Relaxed structures from a DFT study of interstitial O near the interface of amorphous HfO2 on amorphous InGaZnO4

They can include metastable forms and reference structures, such as a clean host or a free molecule. Learned potentials proposed many of the starting structures, and made any amorphous part.

A periodic cell (Ga40Hf80In40O321Zn40, charge -2), relaxed in HSE06:
521
Lattice="11 11 0 -11 11 0 0 0 26.3517" pbc="T T T"
O 7.9 12.012 0.025
O -4.938 8.401 0.133
O 6.071 8.404 0.101
O -3.143 12.065 0.059
In -9.268 9.305 0.25
In 1.728 9.328 0.23
O 4.384 5.743 0.429
O 4.372 16.726 0.432
O -5.799 11.072 0.462
O 5.162 11.083 0.478
Ga 0.901 4.337 0.71
O -7.552 8.276 0.673
O 3.445 8.299 0.673
Ga 0.887 15.341 0.735
In -1.5 2.154 0.855
O -0.576 5.617 0.852
In -1.502 13.18 0.874
O -0.607 16.616 0.88
Zn -5.737 13.014 0.989
Zn 5.224 13.024 1.022
O 0.219 7.982 1.106
O 0.195 18.976 1.129
O -3.334 9.806 1.526
O 7.669 9.777 1.522
Zn -4.023 7.448 1.601
Zn 6.987 7.54 1.619
O -3.794 5.4 1.712
O -3.794 16.453 1.681
In -1.293 9.535 1.832
In -6.13 9.56 1.819
In 4.806 9.597 1.848
O 0.748 10.309 1.838
O -10.234 10.291 1.859
In -9.086 12.03 1.901
In 1.905 12.042 1.949
In -1.285 20.548 1.882
O 0.906 2.88 2.01
O 1.868 5.398 1.956
O 0.841 13.88 2.035
O 1.856 16.401 1.974
Zn -3.716 11.607 2.092
Zn 7.272 11.582 2.066
Ga -1.969 5.508 2.189
In 3.647 6.614 2.204
O -7.31 13.138 2.19
O 6.69 13.421 2.247
Ga -1.98 16.539 2.235
In 3.672 17.595 2.223
O -2.193 7.454 2.266
O 3.677 13.133 2.274
O -2.211 18.462 2.345
Ga 0.659 6.77 2.442
O -4.358 13.451 2.353
O -1.671 3.659 2.546
Ga 0.67 17.789 2.477
O 9.291 11.874 2.634
O -1.737 14.7 2.633
O -1.763 11.941 2.675
O -5.623 7.759 2.799
O 5.351 7.773 2.789
O -7.762 10.449 2.812
Zn 2.943 3.764 2.865
O 3.195 10.462 2.893
Zn 2.942 14.781 2.908
Zn -4.815 15.237 2.851
Zn 6.251 15.173 3.022
O 1.979 7.836 3.108
O 2.008 18.841 3.118
O 4.506 4.883 3.435
O -5.131 10.878 3.411
O 5.84 10.863 3.405
O 4.499 15.885 3.445
O -0.529 5.923 3.603
Ga -9.324 9.629 3.572
Ga 1.59 9.615 3.56
O -0.514 16.951 3.647
Zn -6.753 11.949 3.714
In 0.136 3.854 3.769
Zn 4.271 11.972 3.825
Zn 8.24 13.444 3.774
Zn -2.841 13.506 3.843
In 0.122 14.873 3.813
O -0.699 9.316 3.891
O -0.7 20.284 3.938
O -9.749 11.59 4.096
O 1.174 11.601 4.093
In -1.877 7.635 4.5
O 2.016 4.016 4.574
O -3.319 6.103 4.568
In -0.846 11.387 4.586
In 10.218 11.36 4.588
O 2.009 15.05 4.612
O -3.322 16.994 4.566
In -1.884 18.607 4.562
In -5.167 7.228 4.785
In 5.791 7.189 4.751
O 6.946 14.427 4.783
O 3.671 6.808 4.914
Ga -4.171 10.42 4.881
Ga 6.812 10.391 4.864
O 3.724 17.864 4.941
O -3.694 8.708 4.989
O 7.273 8.657 4.984
O -4.202 14.264 5.079
O -0.724 2.613 5.159
O 8.187 11.642 5.184
O -0.802 13.681 5.21
O -2.832 11.691 5.282
O -8.892 9.445 5.418
O 1.999 9.388 5.421
O -7.239 12.7 5.413
In 3.658 4.809 5.527
O 3.666 12.659 5.515
In 3.679 15.867 5.538
Ga -3.688 4.815 5.857
Ga -3.726 15.814 5.92
Ga -7.975 8.031 6.127
Ga 2.971 7.982 6.09
In -8.956 11.591 6.098
In 1.946 11.555 6.075
Zn -5.558 13.152 6.113
O -5.329 5.597 6.298
O -5.362 16.61 6.289
O -1.042 7.504 6.429
O -5.037 11.082 6.381
O 5.951 11.074 6.359
O -0.088 10.727 6.487
O -1.104 18.482 6.531
O -0.029 21.713 6.485
O 4.732 8.431 6.661
O -6.234 8.447 6.762
Zn 0.388 8.786 6.77
Zn 0.386 19.768 6.788
Ga -0.295 3.035 6.906
Zn 4.855 13.137 6.868
Ga 7.715 12.024 6.978
Ga -0.368 14.069 6.961
Ga -3.261 11.984 7.131
O -2.587 4.903 7.33
O 0.131 4.752 7.39
O 1.833 7.405 7.39
Ga 4.849 10.082 7.434
O 1.827 18.42 7.351
O 3.335 4.471 7.55
Ga -1.177 6.082 7.535
Ga -6.134 10.117 7.522
O 6.625 13.404 7.503
O 0.075 15.766 7.499
O -2.684 15.894 7.45
O 1.053 1.9 7.575
O 0.982 12.895 7.563
O 3.36 15.532 7.587
O -1.731 2.148 7.708
Zn 5.512 6.94 7.714
O 3.1 10.632 7.664
O -7.886 10.656 7.726
Ga -1.245 17.081 7.68
Zn -5.501 6.884 7.771
O -4.522 13.244 7.758
O -1.803 13.188 7.803
O 8.385 10.646 8.041
Zn 1.787 5.575 8.074
O -2.554 10.61 8.127
Zn 1.806 16.607 8.101
In -0.606 11.393 8.429
In 10.349 11.356 8.398
O -3.892 7.343 8.72
O 7.121 7.314 8.691
O 0.576 9.54 8.84
O 4.193 13.437 8.794
O 0.537 20.499 8.821
In -3.064 3.435 8.875
O 5.69 10.336 9.019
Zn 2.233 13.222 8.958
In -3.205 14.458 8.986
O -5.27 10.406 9.088
Zn 2.053 2.195 9.161
O 4.453 6.43 9.232
In 7.517 9.222 9.241
Ga 4.195 4.504 9.264
O -0.791 6.686 9.295
In -3.463 9.216 9.322
Ga -8.68 9.938 9.283
Ga 2.355 9.987 9.253
Ga 4.484 15.349 9.266
O 4.49 17.302 9.329
Zn 5.572 12.235 9.491
Zn -5.475 12.372 9.514
O -0.862 17.631 9.467
O -7.054 13.651 9.568
O 6.361 15.539 9.766
O -7.355 8.858 9.97
O 3.586 8.886 10.021
O -4.938 15.496 10.005
O 2.384 5.328 10.091
Ga -0.134 8.326 10.06
O 2.129 16.624 10.111
Ga -0.191 19.332 10.09
O 2.231 11.519 10.211
O 7.173 12.963 10.231
O -0.919 0.928 10.349
O -8.837 11.43 10.286
O -0.858 11.921 10.384
O -3.81 12.939 10.352
O -1.822 3.923 10.511
In 6.245 6.638 10.533
Ga 3.097 7.098 10.51
In -4.695 6.583 10.555
O -1.742 9.018 10.646
Ga 3.131 18.14 10.563
O -1.801 20.099 10.573
Ga -1.39 5.682 10.744
O 1.598 13.857 10.694
O -2.197 14.982 10.802
O 1.377 2.71 10.954
O 1.353 7.816 11.014
Ga -1.511 16.669 10.956
O 6.423 8.812 11.098
Ga -6.124 9.821 11.123
Ga 4.832 9.821 11.13
O 1.345 19.063 11.063
O -4.533 8.779 11.156
O 4.364 14.741 11.167
O 5.003 11.652 11.301
O -5.967 11.636 11.357
In 8.343 11.733 11.358
In -2.571 11.75 11.441
Ga 1.525 15.511 11.419
Zn 0.625 0.73 11.528
Zn 0.722 11.768 11.491
In 3.388 12.897 11.538
Ga 1.649 4.385 11.639
O -2.855 6.386 11.601
In -7.605 12.836 11.583
Zn 6.447 14.299 11.62
O -2.959 17.541 11.645
Zn -4.125 14.472 11.726
O 4.474 6.735 11.84
O -0.023 5.257 11.909
O -6.55 6.642 11.902
O -0.113 16.1 12.067
O 3.436 3.908 12.181
O 0.593 10.035 12.442
In -1.268 3.302 12.49
In 8.437 8.552 12.509
O 0.25 21.096 12.548
In -2.455 8.412 12.577
Ga 4.206 15.994 12.742
O -6.868 9.347 12.76
O 4.071 9.476 12.795
O 7.853 13.235 12.846
Ga 4.389 5.245 12.882
Ga 1.099 8.348 12.9
Ga 0.973 19.463 12.918
O 8.002 10.598 13.001
O -3.084 13.164 12.983
In -1.29 14.312 13.012
O 2.52 15.106 12.985
O -2.541 10.562 13.145
O 0.04 12.73 13.146
O -0.25 1.678 13.213
O 5.973 15.438 13.195
O -4.89 15.568 13.199
O -0.602 7.589 13.33
O -0.751 18.654 13.259
O 1.976 6.728 13.433
Zn -5.618 8.09 13.435
O -8.314 12.05 13.358
O 2.724 12.248 13.365
O 1.82 17.829 13.443
O 1.132 3.979 13.605
Zn 5.4 8.466 13.591
Zn -3.488 5.722 13.687
O -3.857 7.602 13.798
Zn -0.569 10.797 13.762
Zn -3.564 17.019 13.763
O 7.099 7.857 13.899
O -1.713 4.704 13.957
Zn 10.291 10.807 13.979
O -1.982 16.007 14.021
Hf 0.163 5.788 14.101
Zn 3.064 10.451 14.122
Zn -7.708 10.341 14.16
Hf 0.061 16.965 14.197
Hf 1.456 2.188 14.445
Hf 1.741 13.657 14.397
O 0.183 14.972 14.476
Hf 7.431 12.039 14.607
O 4.17 16.651 14.606
O 4.177 5.573 14.7
O 1.793 19.954 14.732
O 1.865 8.855 14.762
Hf -3.549 12.019 14.776
O 5.755 13.272 15.097
O -5.211 13.337 15.209
Hf 2.928 18.222 15.187
Hf 2.938 7.174 15.278
O -6.334 8.283 15.305
O 4.658 8.261 15.408
O 8.961 10.958 15.389
Hf 5.339 15.23 15.426
O 0.255 10.815 15.457
O -10.354 11.332 15.493
O -2.191 13.51 15.549
Hf -5.472 15.295 15.476
O -3.877 5.175 15.663
O 6.088 10.845 15.728
O -5.034 10.874 15.674
O 8.532 13.433 15.662
O 1.563 5.719 15.788
O -2.333 10.974 15.817
O -8.04 13.704 15.823
O 3.319 14.065 15.768
O 1.576 16.822 15.783
O -0.891 6.059 15.885
O -3.873 16.352 15.88
O 0.278 2.743 16.009
O 3.226 10.935 16.006
O -0.887 17.23 16.011
Hf -2.035 4.401 16.146
O -7.703 10.79 16.078
Hf -1.892 15.481 16.147
O 0.904 13.141 16.18
Hf -6.495 12.296 16.544
Hf 4.599 12.259 16.512
Hf -0.978 1.224 16.573
Hf -0.901 12.12 16.586
Hf 1.262 9.673 16.732
Hf -9.678 9.792 16.7
Hf 5.87 9.047 16.801
Hf -5.206 9.081 16.752
O -3.518 8.127 16.922
O 7.554 8.088 16.93
O 2.417 18.909 17.119
O 2.376 7.841 17.172
O -0.242 8.246 17.188
O -0.146 19.332 17.193
Hf 0.52 6.38 17.422
O -5.793 15.247 17.384
O -0.132 15.202 17.415
O 5.339 15.329 17.414
Hf 1.737 3.341 17.48
Hf 0.641 17.47 17.457
O -0.195 4.35 17.591
Hf 1.854 14.298 17.564
O 10.445 10.661 17.834
O -5.944 7.441 17.902
O 5.125 7.427 17.938
O -2.773 4.676 17.964
O -0.508 10.622 17.953
O -2.687 15.598 17.967
Hf -2.006 8.793 18.149
O -5.173 12.47 18.063
O 5.896 12.488 18.067
Hf -4.26 17.096 18.138
Hf -1.941 19.772 18.144
Hf -4.349 6.122 18.168
O 3.479 13.156 18.211
O -1.709 2.022 18.296
O -1.618 12.965 18.311
O -7.583 13.232 18.268
O -8.769 10.283 18.374
O 2.246 10.284 18.362
O 2.039 5.144 18.526
O -5.923 9.939 18.521
O 5.095 9.95 18.506
O 2.07 16.156 18.534
O 7.955 10.402 18.597
O 0.984 2.02 18.721
O -3.064 10.419 18.683
Hf -7.483 8.527 19.004
Hf 3.524 8.52 19.023
O 1.083 13.184 18.984
O -2.926 7.209 19.18
Hf -5.826 14.193 19.182
Hf 5.231 14.209 19.182
Hf -1.095 14.781 19.239
O -2.872 18.162 19.17
Hf -1.194 3.829 19.279
O -0.433 6.104 19.318
O -0.407 17.014 19.257
Hf 9.644 11.489 19.627
O -5.203 5.321 19.742
O 1.659 7.784 19.72
Hf -1.38 11.46 19.686
Hf -8.485 11.848 19.702
Hf 2.569 11.83 19.714
O -5.17 16.253 19.69
O 1.633 18.754 19.654
Hf -4.71 11.256 19.79
Hf 6.315 11.25 19.761
O -1.059 8.831 20.02
O -1.028 19.843 19.988
O -4.191 13.476 20.181
O 6.843 13.548 20.206
Hf 1.365 5.777 20.367
O -6.483 12.278 20.39
O 4.568 12.284 20.379
Hf 1.389 16.763 20.384
O -2.396 4.818 20.51
O -2.337 15.745 20.497
O -8.045 9.917 20.626
O 3.021 9.924 20.623
O -10.536 11.165 20.612
O 0.401 4.052 20.731
O -6.772 7.602 20.657
O 4.258 7.587 20.654
O 0.472 11.154 20.65
O -1.341 2.255 20.759
O -1.327 13.25 20.775
O -6.883 14.829 20.797
O 4.127 14.821 20.783
O 0.418 15.075 20.797
Hf -1.762 6.735 20.871
O 8.113 11.179 20.938
Hf -1.739 17.658 20.87
O -2.921 11.206 21.011
Hf 0.767 20.114 21.034
Hf 0.75 9.11 21.055
O -5.033 9.903 21.449
O 6 9.901 21.432
O -8.761 12.991 21.415
O 2.298 12.938 21.466
Hf 4.677 5.706 21.579
Hf 4.666 16.72 21.597
Hf -3.426 14.524 21.71
O 0.164 17.995 21.72
Hf -3.414 3.577 21.769
O 0.15 7.007 21.754
O -3.073 18.794 21.848
Hf 0.351 2.268 21.877
O -3.105 7.812 21.893
Hf 0.398 13.244 21.85
O 2.546 5.923 21.974
O 2.551 16.924 21.993
Hf -6.837 9.203 22.248
O -4.505 5.197 22.3
Hf 4.191 9.214 22.252
Hf -6.888 13.325 22.327
Hf 4.142 13.328 22.336
O -4.478 16.187 22.258
Hf 7.921 9.749 22.374
Hf -3.122 9.768 22.424
O 2.073 8.681 22.595
O -0.953 9.535 22.592
O 2.057 19.672 22.597
O -0.909 20.526 22.57
O -6.981 11.206 22.841
O 4.07 11.212 22.85
O -2.047 16.599 22.845
O -2.08 5.562 22.855
O -4.847 13.426 22.868
O 6.189 13.433 22.891
O -5.92 7.365 23.088
O 5.101 7.374 23.08
O 4.153 4.282 23.213
O 4.148 15.274 23.215
O -2.258 2.869 23.284
O -2.312 13.888 23.28
O 0.583 0.825 23.45
Hf 1.546 6.95 23.434
Hf 1.534 17.949 23.448
O 0.407 3.402 23.535
O 0.586 11.816 23.463
O 0.39 14.373 23.534
Hf -3.746 17.701 23.533
Hf -3.754 6.698 23.57
O -2.506 11.094 24.04
O 8.515 11.086 23.991
O -3.77 8.746 24.138
O 7.265 8.744 24.093
O -7.746 13.092 24.295
O 3.264 13.098 24.307
Hf -1.305 15.406 24.341
Hf -1.313 4.425 24.367
Hf -0.613 10.423 24.379
Hf 10.401 10.41 24.372
O -7.04 9.247 24.5
O 3.962 9.255 24.501
O 0.101 6.027 24.575
O -4.891 11.308 24.563
O 6.123 11.296 24.584
Hf -3.724 13.006 24.577
Hf 7.321 12.97 24.569
O 0.093 17.018 24.584
O 2.969 6.347 24.693
O 2.957 17.341 24.699
O -5.096 5.836 24.911
O 0.617 8.643 24.89
Hf -6.884 11.219 24.861
Hf 4.126 11.229 24.876
O -5.104 16.835 24.877
O 0.624 19.624 24.902
Hf 1.201 2.058 24.995
Hf 1.194 13.053 25.009
Hf 4.016 4.371 25.172
O -2.479 6.334 25.241
Hf 3.993 15.354 25.179
O -2.499 17.333 25.241
Hf -6.411 7.415 25.329
Hf 4.595 7.427 25.321
O -2.766 3.583 25.622
O -2.748 14.593 25.628
O -5.43 14.072 25.723
O 5.546 14.075 25.747
Hf -0.83 7.28 25.848
Hf -3.733 10.03 25.795
Hf 7.287 10.003 25.775
O -0.205 0.797 25.913
O -1.699 9.243 25.9
O -0.227 11.815 25.926
Hf -0.838 18.267 25.86
O -1.694 20.231 25.884
O -0.246 3.325 25.95
O 2.269 3.702 25.976
O -0.248 14.342 25.956
O 2.258 14.688 26.007
O -8.62 11.365 26.116
O 2.374 11.381 26.125
Zn -4.1 15.864 26.226
Zn -4.195 4.756 26.288
